First-principles data

Calculations on sodium cobalt niobium oxide (Na₂Co₂Nb₄O₁₃) (space group C2/m) with PBE+U yield a mean atomic volume of 14 Å³/atom.